DFT results

Si(100)-(2×1), with one H on each dimer atom, C atom (in C6H14O3V; bonded to H, O and 2 C; one of 2 alike) of the adsorbed product of the step Si-H* + VO(OiPr)3 → Si-VO(OiPr)2* + iPrOH, coverage 0.85 per nm²
functional: PBEsol ΔSCF on r²SCAN+rVV10 geometries
remark: not checked against measurements; the product may have lower forms
core-level C 1s binding-energy shift (relative to C bonded to H, O and 2 C in gaseous VO(OiPr)3): -0.73 eV

Si3H8* dissociation into SiH3SiH2SiH2* and H* on Si-terminated TaSi2(10-12) with 9.2 preadsorbed Cl atoms per nm², supercell area of 1.53 nm²
functional: harmonic transition-state theory on r²SCAN+rVV10//rev-vdW-DF2
remark: the same calculation in rev-vdW-DF2 missed its lab check on clean surfaces' barriers; the surface itself rearranges; an adsorbed state may be short-lived; it may split as it lands; the layer has a lower arrangement that the search missed; the layer rearranges into a higher form than its reference, and a lower one may exist; may include a further rebuilding of the surface; the layer is metastable; getting through the layer probably has a higher barrier
decadic logarithm of the forward rate coefficient in s⁻¹ at 200 °C: -0.4
decadic logarithm of the forward rate coefficient in s⁻¹ at 300 °C: 1.5
decadic logarithm of the forward rate coefficient in s⁻¹ at 400 °C: 2.9

baddeleyite-type hafnium dioxide, (Ca_Hf + F_i) complex, spin-polarized, total moment 0 μB at charge state -1 and 1 μB at charge state -2
functional: r2SCAN
remark: the same atoms are lower as another defect; a lower electronic state was found; it has rearranged away from the named sites; one charge is never the lowest (negative U); such values missed their lab check
lattice relaxation energy in charge state -1, starting from the relaxed structure of charge state -2: 1.98 eV
Huang–Rhys factor for lattice relaxation after the charge-state change -2 → -1, evaluated in charge state -1: 38
accepting-mode phonon energy ħΩ for charge state -1, along the -1/-2 configuration coordinate: 49 meV
accepting-mode phonon energy ħΩ for charge state -2, along the -1/-2 configuration coordinate: 33 meV

InAs(111)B-2×2 free of foreign adsorbates, reaction AsH3(g) → AsH2* + H* (dissociative adsorption) at two atoms of one trimer (bare As and bare As), 1.92 nm² supercell
functional: transition-state theory on rev-vdW-DF2//r²SCAN+rVV10
remark: r2SCAN+rVV10 missed its lab check on barriers
log10 r (r in s⁻¹ per free site), from the gas phase at 1 Torr and 400 °C: -8.1
log10 r (r in s⁻¹ per free site), from the gas phase at 1 Torr and 550 °C: -5.9
log10 r (r in s⁻¹ per free site), from the gas phase at 1 Torr and 700 °C: -4.4
log10 of the rate constant in s⁻¹ from the adsorbed state at 400 °C: 0.2

the aqueous oxidation of the Ge-H bond of GeH2(GeH3)-H (a cluster model of germanium) by H2O2 with HCl, 3 further explicit waters, etchant at 1 mol/L, its parts already together, one-step oxidation
functional: ωB97M-V/SMD//B3LYP-D4
remark: this method missed its lab check; probably too high, as this functional overestimates saddles with a long O-O bond
ΔG(separated reactants → TS, 25 °C) for concerted formation of Ge–O and H–O and cleavage of Ge–H and O–O: 129.3 kJ/mol

cubic indium sesquioxide, (Ti_In + Zn_In) complex, charge +1, spin 1/2, on the In site with 6 O at a mean 2.19 Å and the In site with 6 O at a mean 2.19 Å, about C1 symmetry, nucleus: Ti with 6 O at 1.88 to 2.16 Å, part of the defect, 5.7 Å from the atom with the most spin
functional: PBEsol on HSE06 geometries
remark: transition-metal guests' couplings missed their lab check; a lower, rearranged state exists
⁴⁷Ti isotropic hyperfine coupling constant: 0.22 MHz
dipolar hyperfine constant T for ⁴⁷Ti (A∥ = a_iso + 2T): -0.03 MHz

transition state for the protolysis reaction WCl6 + CH3C(O)OH → W(CH3C(O)O)Cl5 + HCl in the gas phase, along the singlet reaction coordinate
functional: ωB97X-D3(BJ)
r(W–Cl) for the bond being broken: 2.92 Å
MBO(W–Cl) for the breaking bond: 0.42
r(H–O) for the bond being broken: 1.45 Å
MBO(H–O) for the breaking bond: 0.22
W···O separation in the nascent bond: 1.95 Å
Mayer bond order between the bond-forming W and O atoms: 0.85

the gas-phase reaction Ru(C2H5)Cp(CO)2 + C6H5OH → Ru(OC6H5)Cp(CO)2 + C2H6, second reactant: a molecular model of a phenolic hydroxyl; surface modeled: an oxidised carbon mask, or a resist
functional: PW6B95-D3(BJ)//ωB97X-D3(BJ)
remark: not checked against measurements
singlet TS enthalpy at 298 K with respect to the isolated reactants (step 1 of 2): 137.0 kJ/mol